Simulation summary

Co2Zn3Y in No. 65 was studied in WC, where its density of states N(E) averaged over approximately E_F ± 0.2 eV equals 0.718 states/eV per atom, its spin polarisation of the electronic states near the Fermi level equals -26.49 % and its largest on-site spin moment equals 1.066 μB. Within TASK, SnCaSSe in No. 25 is found to have a directionally averaged hole effective mass (harmonic mean) of 0.106 m_e. ordered Ru2NiAl0.5Ga2.5 in No. 107 was studied in PET-OMat-S (machine-learned potential), where its K_0 equals 175 GPa. PdRu7 in No. 229 was studied in DFT (PBEsol) (remark: doubtful: the cell is unstable against strain in DFT), where its elastic stiffness c11 equals 96.19 GPa, its elastic stiffness c12 equals 400.4 GPa and its elastic stiffness c44 equals 180.2 GPa. Within PBEsol+U, HfNa2O3 in No. 15 (remark: doubtful) is found to have a directionally averaged hole effective mass (harmonic mean) of 2.829 m_e. Ga2PdRh3 in No. 10 was studied in DFT (PBEsol), where its mean atomic volume equals 13.7 Å^3/atom. ordered AlP0.25As0.75 in No. 121 was studied in DFT-LDA (remark: without LO-TO splitting), where its highest-frequency Γ mode without LO–TO splitting equals 411 1/cm. PbHfO4 in No. 88 was studied in DFT (r2SCAN), where its crystallographic density D_x equals 10.36 g/cm3, its nearest-neighbor distance averaged over all atoms equals 2.093 angstrom, its a-axis lattice constant equals 5.195 angstrom, its c equals 10.69 angstrom and its avg. distance from Pb to its 6 NNs equals 2.279 angstrom. FrBrCl in No. 12 was studied in hybrid DFT (HSE06), where its computed band gap equals 3.75 eV. Within DFT (r2SCAN), AuKCsAs in No. 40 is found to have a lowest optical phonon frequency at Γ (imaginary shown as negative) of 38.66 1/cm. Within r2SCAN+rVV10, ordered Hf0.75Zr0.25Se1.25Te0.75 in No. 156 (on the lattice of Hf3TiSe5Te3) (remark: without LO-TO splitting) is found to have a highest-frequency Γ mode without LO–TO splitting of 255 1/cm. CuAu2FrSe2 in No. 12 (-2% uniaxial strain along [010]) was studied in DFT (PBEsol) (remark: without LO-TO splitting), where its highest-frequency Γ mode without LO–TO splitting equals 305 1/cm. SBr in No. 41 was studied in rVV10 (remark: doubtful: it relaxed to a cell whose proportions differ from the given one's by over 8%; without LO-TO splitting), where its highest-frequency Γ mode without LO–TO splitting equals 538 1/cm. Within DFT (PBEsol), TaNbMoRh in P4mm is found to have a density of states N(E) averaged over approximately E_F ± 0.2 eV of 0.738 states/eV per atom, an avg. Fermi velocity v_F of 4.001 10⁵ m/s, a G_VRH of 82.26 GPa, an E_VRH of 221.6 GPa, an elastic stiffness c11 of 359.1 GPa and an elastic stiffness c12 of 200.0 GPa. Within DFT (r2SCAN), PbHf3O8 in No. 71 (-2% biaxial strain in the (001) plane) is found to have a mean atomic volume of 12.5 Å^3/atom. Within PET-OMat-S (machine-learned potential), Ag2SrGeS4 in No. 23 is found to have a formation energy from the elements of -0.75 eV per atom.